{"compound": "Sc2InAlN4", "space_group": "C2/m", "method": "PET-OMat-S (machine-learned potential)", "shear modulus (Hill average) [GPa]": 111.6, "Young's modulus (Hill average) [GPa]": 280.7}
{"compound": "Ti2ZrPb3O9", "space_group": "P4mm, No. 99", "system": "(001) plane strained biaxially by +1.5%", "method": "LDA", "hole mass (harmonic mean over directions) [m_e]": 0.538}
{"compound": "BePbSSe", "space_group": "Pmm2, No. 25", "method": "GGA-PBEsol", "formation energy [eV per atom]": -0.44}
{"compound": "SnZrS2Se2", "system": "2D form, biaxial in-plane strain ε = +1.5%", "method": "HSE", "calculated band gap [eV]": 0.56}
{"compound": "SnSiO4", "space_group": "P2, No. 3", "method": "GGA-PBE", "hole mass (harmonic mean over directions) [m_e]": 5.659}
{"compound": "GaIn3Se4", "space_group": "Cmmm, No. 65", "system": "uniaxially strained by +3% along [001]", "method": "GGA-PBEsol", "volume [Å³ per atom]": 23.7}
{"compound": "CaLi2SiO4", "space_group": "P3121, No. 152", "system": "uniaxially strained by +1.2% along [0001]", "method": "GGA-PBEsol", "electron effective mass [electron masses]": 0.62}
{"compound": "B2NP", "space_group": "R3m", "system": "+2% biaxial strain in the (0001) plane", "method": "GGA-PBE", "volume [Å³ per atom]": 9.2}
{"compound": "SiGe", "space_group": "P21/m, No. 11", "system": "(001) plane strained biaxially by +2.4%", "method": "GGA-PBE", "volume [Å³ per atom]": 22.9}
{"compound": "ZrHf3CN3", "space_group": "Pm, No. 6", "system": "under uniaxial strain of +2.4% in the [100] direction, other dimensions fixed", "method": "rev-vdW-DF2", "density of states within about 0.2 eV of the Fermi level [states/eV per atom]": 0.269}
{"compound": "RbKBrI", "space_group": "P4/mmm", "system": "+3.6% biaxial strain in the (001) plane, other dimensions held", "method": "PBE+D3", "hole mass (harmonic mean over directions) [m_e]": 1.643}
{"compound": "Pb5SnS4Se2", "space_group": "C2/m", "system": "+1.5% uniaxial strain along [010]", "method": "GGA-PBE", "energy relative to the unstrained cell [meV/atom]": 1.108, "uniaxial stress, positive in tension [GPa]": 0.881}